Calculated properties

At the r2SCANh level, Sr15PdGe16O48 [I4/mmm, #139] (treated as non-magnetic) shows a volume of 10.9 Å³ per atom.

At the DFT (r2SCAN) level, Ta6Al7 [R-3m] shows a volume of 16.1 Å³ per atom.